clean distorted cubic-phase TaN(100), tetrakis(dimethylamido)hafnium adsorbed, lateral cell area: 1.54 nm² by r2SCAN+rVV10 (remark: a structure isn't fully relaxed; includes a rearrangement of the surface; the ideal slab's distortion is peculiar to this cell) => change in the cell's dipole moment on adsorption (positive if its positive end points outward) 0.37 e Å, change in work function on adsorption -0.50 eV, zero-point correction to the adsorption energy 0.14 eV, harmonic entropy of adsorption (250 °C, 1 bar) -305 J/(mol K)
clean (100) surface of TiN, reaction MoO2Cl2 → MoO2Cl* + Cl* at a full inhibitor layer of octylphosphonic acid (bound by OctPO3H2 → PC8H18O3* + ½ H2; 5.0 per nm²), 1.78 nm² periodic slab, gas held at 10 Pa by transition-state theory on rev-vdW-DF2//r2SCAN+rVV10 (remark: not checked against measurements; a higher saddle may lie on the way; no saddle was found; the product can fall back, so it assumes a further step that takes 1 s; the products lie above the transition state; with estimated vibrations) => log10 of the net rate per site in s⁻¹, ignoring competing reactions (250 °C) -20.2, log10 of the net rate per site in s⁻¹, ignoring competing reactions (400 °C) -18.9, log10 of the net rate per site in s⁻¹, ignoring competing reactions (550 °C) -18.0
disordered RuO2 layer on Ru(0001), with 3.8 OH per nm² (a model of ruthenium's native oxide), MoCl5 adsorbed on a full inhibitor layer of acetylacetone (enol) (bound by Hacac + OH* → C5H7O2* + H2O; 2.5 per nm²), lateral cell area: 1.57 nm² by transition-state theory on rev-vdW-DF2//r2SCAN+rVV10 (remark: not checked against measurements; its electronic state is in doubt; one patch of a glass that a learned potential made; with estimated vibrations) => Arrhenius activation energy of molecular desorption (400 °C) 1.52 eV, log10 of the rate constant of molecular desorption in s⁻¹ (250 °C) 4.4, log10 of the rate constant of molecular desorption in s⁻¹ (400 °C) 7.7, log10 of the rate constant of molecular desorption in s⁻¹ (550 °C) 9.7
non-crystalline Al2O3 with 7.2 surface OH groups per square nanometer, reaction O-H* + SiHCl3 → O-SiHCl2* + HCl, 1.11 nm² periodic slab, gas held at 10 Pa by transition-state theory on HSE06-D3(BJ)//r2SCAN+rVV10 (remark: r2SCAN+rVV10 missed its lab check on sticking probabilities; a lower path may exist; an adduct forms first, over the path's highest saddle; includes a surface proton's move; one patch of a glass that a learned potential made; other bonds change too; the slab has a lower form) => log10 of the rate constant of the reaction from the adsorbed state in s⁻¹ (250 °C) 11.5